When the gas-phase dissociative ionization e⁻ + (SiMeCl2)2 → CH3SiClSiCl2CH3 + Cl⁺ + 2 e⁻ (parent molecule: 1,1,2,2-tetrachloro-1,2-dimethyldisilane) is calculated with B2GP-PLYP-D3(BJ)//ωB97X-D3(BJ) (remark: not checked against measurements), the thermochemical threshold energy at 0 K is 17.55 eV.
When cubic lanthanum dihydride (r²SCAN geometry) is calculated with LAK + Boltzmann transport with a constant relaxation time (remark: the same calculation in r2SCAN missed its lab check on Hall coefficients for a constant mean free path), the ordinary weak-field Hall coefficient at 295 K (negative if electron-like) is -0.865 ×10⁻¹⁰ m³/C.
We ran scalar-relativistic CCSD(T) on the isolated neutral Si–Sr diatomic system (lowest-energy state found, zero impact parameter, as a function of c.m. collision energy) (remark: not checked against measurements) and found that its distance of closest approach (at 1 eV) is 2.243 Å, its distance of closest approach (at 3 eV) is 1.987 Å, its distance of closest approach (at 10 eV) is 1.637 Å, its distance of closest approach (at 30 eV) is 1.343 Å, its distance of closest approach (at 100 eV) is 1.038 Å and its distance of closest approach (at 300 eV) is 0.750 Å.
We ran r2SCAN+rVV10 on the reaction [C5H9O2]* + MoO2Cl2 → Cl* + [C5H9O2]MoO2Cl at a full inhibitor layer of pivalic acid (bound by tBuCOOH + OH* → C5H9O2* + H2O; 3.6 per nm²), less one molecule per cell, on amorphous Al2O3 with 7.2 OH per nm² (1.11 nm² cell) (remark: not checked against measurements; from a constrained structure, not a true saddle; one patch of a glass that a learned potential made; the products lie above the transition state; the slab has a lower form) and found that its transition-state energy (relative to the separated reactants) is 0.83 eV.
We ran optB88-vdW//rev-vdW-DF2 on the surface step MoF$_6$* + B* → MoF$_5$* + BF* on an Mo(110) slab carrying 23.2 preadsorbed B atoms per nm² (cell cross-section 1.12 nm^2) (remark: the same calculation in rev-vdW-DF2 missed its lab check on clean surfaces' barriers; only an estimate, as no saddle converged; it binds differently on the clean surface; the top lies below the separated reactants or products) and found that its energy of the transition state less that on the clean surface, both relative to the gas is 0.46 eV.
We ran ωB97M-V/SMD//B3LYP-D4 on the transition state of the first step of aqueous silicon–nitrogen bond cleavage by H$_3$PO$_4$ in the silicon nitride model compound Si(NH$_2$)$_2$(OH)–N(SiH$_3$)$_2$ (3 further explicit waters, etchant at 1 mol/L, associative path; at this point: Si-O forms) and found that its Si-N Wiberg bond order (bond to the leaving group) is 0.75, its intrinsic atomic orbital charge on the central Si is 1.79 e, its intrinsic atomic orbital charge on the leaving N is -1.34 e and its Si-O Wiberg bond order (forming bond) is 0.12.
When the reaction O-H* + O-ZrCl3* → (O)2ZrCl2* + HCl (later ligand exchange; following O-H* + ZrCl4 → O-ZrCl3* + HCl; the grafted Zr is bonded to one O and one OH of the surface) on amorphous SiO2 with 4.1 OH per nm² (1.45 nm² cell) is calculated with r2SCAN+rVV10 (remark: one patch of a glass that a learned potential made; the saddle may be that of another motion), the zero-point correction to the activation barrier is -0.12 eV.
We ran rev-vdW-DF2 on C$_2$H$_2$(a) → CHC(a) + H(a) on the Si-terminated (111) face of TiSi$_2$, Strukturbericht C54 (remark: this method missed its lab check) and found that its activation barrier from the adsorbed reactant is 1.71 eV and its energy of the transition state relative to the gas-phase reactant is -0.76 eV.
We ran scalar-relativistic r2SCAN on the isolated neutral Cu–Ga diatomic system (pair energy minus the sum of the isolated-atom energies, lowest state found) (remark: not checked against measurements) and found that its interaction energy (0.6 Å apart) is 770.0 eV, its interaction energy (0.7 Å apart) is 450.9 eV, its interaction energy (0.8 Å apart) is 267.6 eV, its interaction energy (0.9 Å apart) is 162.0 eV, its interaction energy (1 Å apart) is 97.06 eV and its interaction energy (1.1 Å apart) is 58.24 eV.
When an O vacancy with added N near the interface of amorphous Al2O3 on amorphous InGaZn4O7 (0.4 Å into the amorphous Al2O3 from interface 2) is calculated with r2SCAN meta-GGA (remark: one site in one model; a nearby site is lower; a lower state of another sort isn't counted; includes a wider rearrangement of the stack; an unsure charge correction; a lower structure may be missing; not checked against measurements), the binding energy (positive if bound) relative to a free N atom (Fermi level at the VBM of amorphous InGaZn4O7) is 1.78 eV, the binding energy (positive if bound) relative to a free N atom (Fermi level at mid-gap of amorphous InGaZn4O7) is 2.68 eV and the binding energy (positive if bound) relative to a free N atom (Fermi level at the CBM of amorphous InGaZn4O7) is 4.57 eV.
When an O atom (bonded to 4 Zn; 3.00 Å from the defect) at an O vacancy (charge 0; the missing O was bonded to 4 Zn; nearest metals Zn at 1.5 Å, Zn at 1.7 Å, Zn at 2.0 Å, Zn at 2.1 Å and Zn at 2.8 Å) in amorphous gallium-zinc oxide (1:5 Ga:Zn) is calculated with r2SCAN meta-GGA (remark: such values missed their lab check; a learned potential made the glass), the quadrupole coupling C_Q of ¹⁷O is 2.37 MHz and the field-gradient asymmetry η is 0.17.
We ran r2SCAN meta-GGA on an unsupported 0.64-nm-thick nanosheet with (0001) faces, made of ruthenium (space group No. 194) (thickness: 3 atomic layers, top-side adsorbate: ordered Cl at 7.9 atoms/nm², temperature: 300 K, transport direction: [11$\bar{2}$0]) (remark: not checked against measurements; the adsorbed atoms are so close that they probably repel and overlap) and found that its ballistic conductance per width (Fermi level shifted by -0.2 eV) is 10.9 G₀/nm, its ballistic conductance per width (Fermi level shifted by -0.1 eV) is 11.4 G₀/nm, its ballistic conductance per width (Fermi level shifted by +0.1 eV) is 12.0 G₀/nm and its ballistic conductance per width (Fermi level shifted by +0.2 eV) is 12.2 G₀/nm.
When the 2nd intermediate of Si-Ge scission in SiGe wet etching (etchant HF, water solvent, cluster model Si(GeH$_3$)$_3$-GeH$_3$) (3 further explicit waters, etchant at 1 mol/L, associative path; at this point: with the bond broken and a new group on the center) is calculated with ωB97M-V/SMD//B3LYP-D4, the Si-Ge Wiberg bond order (bond to the leaving group) is 0.05, the intrinsic atomic orbital charge on the central Si is 0.62 e, the intrinsic atomic orbital charge on the leaving Ge is -0.25 e and the Si-F Wiberg bond order (new bond) is 0.54.
When the homogeneous gas reaction in which SiCl(CH$_3$)$_3$ and SiH$_2$Cl$_2$ swap ligands to yield SiCl$_2$(CH$_3$)$_2$ and SiH$_2$ClCH$_3$ is calculated with ωB97X-D3(BJ), the Si-C distance (reacting bond in the first reactant) is 1.86 Å, the Si-C Mayer bond order (reacting bond in the first reactant) is 1.15, the Hirshfeld charge on the Si in the first reactant is 0.39 e, the Si-Cl distance (reacting bond in the second reactant) is 2.04 Å, the Si-Cl Mayer bond order (reacting bond in the second reactant) is 1.18 and the Hirshfeld charge on the Si in the second reactant is 0.35 e.
We ran RPBE on r2SCAN+rVV10 geometries on one Cu atom on free-standing pristine monolayer h-BN (remark: the same calculation in r2SCAN+rVV10 missed its lab check) and found that its binding energy (at its deepest site, against the free atom, positive if bound) is -0.12 eV and its energy relative to the free atom (at the transition state for passing through) is 6.42 eV.
When gadolinium-doped Hf$_{0.5}$Zr$_{0.5}$O$_2$ in the polar Pca2_1 phase, Gd on 12.5% of cation sites with compensating V_O on 3.12% of O sites (ε$_{biax}$ = 0%, (111) film, one Hf$_{14}$Zr$_{14}$Gd$_4$O$_{62}$ SQS, monodomain, axes: 1 long, 3 along P (P = 0 in fluorite)) is calculated with r2SCAN meta-GGA (remark: not checked against measurements), the elastic constant C11 is 314 GPa, the elastic constant C22 is 371 GPa, the elastic constant C33 is 375 GPa, the elastic constant C23 is 129 GPa, the elastic constant C13 is 106 GPa and the elastic constant C12 is 133 GPa.
We ran HISS on H interstitial in amorphous Ga-Zn-O (Ga:Zn = 2:1) (168-atom cell, configuration 1, Fermi energy at the conduction band edge, ½H$_2$ reference) (remark: a learned potential made the glass; not checked against measurements) and found that its formation energy at the most stable site (charge +1) is -0.10 eV and its formation energy at the most stable site (charge -1, counting only the hydride at -1) is -0.42 eV.
We ran r2SCAN+rVV10 on a loss peak (mostly the scissor of NH2 bonded to Si) in the infrared difference spectrum (after less before, reacting groups only, field normal to the surface, 20 cm-1 line width) of the step N-H* + Hf(OMe)4 → N-Hf(OMe)3* + MeOH on β-Si$_3$N$_4$(0001) with 6.0 NH$_2$/nm² and 6.0 NH/nm² (supercell cross-section 1.5 nm²) (remark: such values missed their lab check in r2SCAN+rVV10; the product may have lower forms) and found that its harmonic wavenumber is 1532 cm-1.
When Ti(NH$_3$)Cl$_3$(a) → Ti(NH$_2$)Cl$_3$(a) + H(a) on TiN(100)-N/Ti is calculated with rev-vdW-DF2 (remark: this method puts whole depositions too far uphill), the reaction energy (each species adsorbed separately) is -0.58 eV.
We ran r2SCAN meta-GGA on Zn_i in amorphous TiN (initial guess: largest voids, structure relaxed, mean across sites) (remark: this method missed its lab check; a learned potential made the glass; single hops understate the barrier to diffusion) and found that its barrier of the easiest single hop is 1.52 eV and its solution energy at the easiest hop's saddle (against bulk Zn) is 2.89 eV.
When a free-standing (111) film of 5 cation layers cut from polar orthorhombic (Pca21) Hf0.5Zr0.5O2 (polar axis c, Hf and Zr in alternate planes, with 4 H2O taken up on each face per 45 Å² cell) is calculated with r2SCAN+rVV10 (remark: this method missed its lab check; includes the effect of the field from its faces' net charge), the energy change from the bare film (per H2O taken up, negative if favorable) is -1.302 eV.
When the gas-phase dissociative ionization e⁻ + SnCl(NMe2) → SnCl + NMe2⁺ + 2 e⁻ is calculated with B2GP-PLYP-D3(BJ)//ωB97X-D3(BJ) (remark: not checked against measurements; a ground state's spin is unsure; the ion is taken intact, though it has a lower isomer), the thermochemical threshold energy at 0 K is 11.68 eV.
When the reaction Co(CH3CH(CH2)CH3)Cl* → CoCl* + CH3CH(CH2)CH3* on Al/Co-terminated CoAl(110) is calculated with optB88-vdW//rev-vdW-DF2 (remark: this method puts whole depositions too far uphill; the program warned about an electronic state), the reaction energy (each species adsorbed separately) is -0.35 eV.
We ran a collision-limit estimate on ωB97M(2)//PBE0-D3(BJ) on the gas-phase reaction BMe2(iPr) → BMe2 + iPr (remark: not checked against measurements) and found that its log10 of an upper bound on the high-pressure rate constant in s⁻¹ (200 °C) is -25.0, its log10 of an upper bound on the high-pressure rate constant in s⁻¹ (300 °C) is -17.1 and its log10 of an upper bound on the high-pressure rate constant in s⁻¹ (400 °C) is -11.6.